Simulation summary

ordered AlP0.6As0.4 [R3m] by GFN1-xTB (tight binding) (remark: without LO-TO splitting) → top optical phonon 431 cm⁻¹
BaCdSi2 [Amm2] by SevenNet-0 (machine-learned potential) (remark: doubtful: it relaxed to a cell whose proportions differ from the given one's by over 8%; without LO-TO splitting) → top optical phonon 329 cm⁻¹